Simulation summary

crystal; space group; case; theory; remark; atomic volume [A^3/atom]
monoclinic Na3CrH6; C2/m; ε_biax = -0.5% in the (001) plane; HSE; -; 11.2
Ta2Pt3; Cmcm; -; GGA-PBEsol; -; 15.9
trigonal CoRuAl; P3m1; -; HSE; doubtful; 13.6
Ir3Al; I4/mcm; -1% biaxial strain in the (001) plane; r²SCAN; -; 13.9
MoZrVS6; P3m1; -; rev-vdW-DF2; -; 18.7
Cu2MgCl4; C2; -; PET-OMat-S+D3(BJ) (machine-learned potential); -; 21.2
ScOI; Pmmn; -; rVV10; -; 23.4
trigonal MnNiSe2O8; P-3m1; -; HSE12s; not the ground state; 12.7